First-principles data

We ran DFT-HSE06 on a (001) slab of AgBS$_2$ (C2/c) (film 9.2 angstroms in thickness) and found that its calculated energy gap is 3.27 eV.
When a (010) slab of SrPt$_2$InSb (P2$_1$/m) (film 6.8 angstroms in thickness) is calculated with DFT-HSE06, the workfunction is 3.82 eV.
When a substitutional vanadium impurity at the Cr site in CrCu$_7$ (Fm-3m) (site fraction 1/4) is calculated with SevenNet-0 (machine-learned potential), the substitution energy is -0.33 eV.
When Rh$_3$Co$_7$ (Cm) is calculated with DFT-PBEsol (remark: doubtful: it relaxed to a cell whose proportions differ from the given one's by over 8%), the DOS within ~0.4 eV of E$_F$ is 1.183 states/eV per atom, the electron spin polarization in an energy window around E$_F$ is -15.41 % and the largest single-site spin moment (m$_{max}$) is 1.797 μB.
We ran DFT-HSE06 on a substitutional Br impurity at the O site ($\mathrm{Br_{O}}$) (4-fold site) in PbO$_2$ (Pnma) (site fraction 1/16) and found that its DOS within ~0.4 eV of E$_F$ is 0.063 states/eV per atom.
We ran DFT-r2SCAN on In$_2$Al$_2$AsSb$_3$ (C2) and found that its calculated largest energy gap near the Fermi level is 0.811 eV and its calculated energy gap between occupied and unoccupied states is 0.811 eV.
We ran DFT-r2SCAN on a neutral Mo antisite on the Al site ($\mathrm{Mo_{Al}}$) in AlMoCN (P3m1) (supercell size: 36 atoms, reference: pure elements) and found that its defect formation energy is 1.97 eV.
We ran DFT-PBEsol on Ti2Pt2InBi (I-42d) and found that its elastic modulus C$_{13}$ is 108.2 GPa, its elastic modulus C$_{33}$ is 188.6 GPa, its elastic modulus C$_{44}$ is 53.62 GPa, its ν$_H$ is 0.342, its longitudinal sound speed in the polycrystalline material is 4.244 km/s and its transverse elastic wave velocity in the polycrystal is 2.081 km/s.